Formula & Symmetry & Case & Functional & Remark & Substitutional energy [eV] \\
\hline
tetragonal Ag$_{2}$HgGeS$_{4}$ & I$\bar{4}$2m & phosphorus on the sulfur site, 1 in 16 & HSE06 & doubtful: it includes the strain energy of another functional's geometry & 1.6 \\
Mo2Ga2C & P63/mmc & Fe substituting for Mo, 1 in 16 & HSE06 & - & 0.7 \\
rhombohedral In$_{3}$Al$_{2}$Sb$_{5}$ & R3m & silicon on the aluminum site (site 2 of 2), 1 in 8 & HSE06 & - & 1.8 \\
orthorhombic Cu$_{2}$HgSiS$_{4}$ & Pmn2$_{1}$ & rhenium on the mercury site, 1 in 4 & LDA & doubtful: it includes the strain energy of another functional's geometry & 3.4 \\
thortveitite (scandium disilicate) & C2/m & arsenic on the silicon site, 1 in 8 & r²SCAN & - & 7.3 \\
stannite Cu2CdGeSe4 & I-42m & Na substituting for Cd, 1 in 4 & PBEsol & - & -0.3 \\
tetragonal BaZn$_{2}$Sb$_{2}$ & I4/mmm & silicon on the antimony site, 1 in 10 & PBEsol & - & 0.7 \\
rocksalt hafnium nitride & - & arsenic on the nitrogen site, 1 in 27 & PBEsol & - & 5.3 \\
monoclinic WMo$_{3}$P$_{6}$As$_{2}$ & Cm & oxygen on the phosphorus site (site 2 of 6), 1 in 18 & HSE06 & - & 1.1 \\
monoclinic silicon diselenide (SiSe$_{2}$) & P2$_{1}$/c & rhenium on the silicon site (site 2 of 2), 1 in 8 & HSE06+D3(BJ) & doubtful: this method may have relaxed the cell to another structure than the given one & 2.6 \\
tetragonal zirconium silicon sulfide (ZrSiS) & P4/nmm & zinc on the silicon site, 1 in 8 & WC & doubtful: it includes the strain energy of another functional's geometry & 0.8 \\
Hf2MnB2 & P4/mbm & Mo substituting for Mn, 1 in 6 & PET-OMat-S (machine-learned potential) & - & 0.4 \\